Computed values

AgAs$_2$Cs$_2$O$_7$ in Cm / r²SCAN / energy above competing phases 26 meV/atom / cohesive energy 3.89 eV/atom
MgNb2Ni3Sn3 in I-4m2 / r²SCAN / energy above competing phases -41 meV/atom / states at Fermi level 0.06 per eV per atom
BaO$_6$Se$_2$Zn in P-1 / GGA-PBE / energy above competing phases 23 meV/atom
(C$_3$H$_3$N$_3$)$_2$(I$_2$) in P-1 / r²SCAN+D4 / energy above competing phases 418 meV/atom
Co$_4$Fe$_5$Ge$_3$O$_{16}$ in Cm / r²SCAN+U / energy above competing phases 21 meV/atom
LaBiIrO6 in P-1 / r²SCAN / energy above competing phases 20 meV/atom
CsF$_5$H$_4$ in Fdd2 / r²SCAN / energy above competing phases 0 meV/atom
Co$_2$P$_2$U in I4/mmm / r²SCAN / energy above competing phases 29 meV/atom / states at Fermi level 0.45 per eV per atom
F$_8$HgLu$_2$ in C2/m / r²SCAN / energy above competing phases 52 meV/atom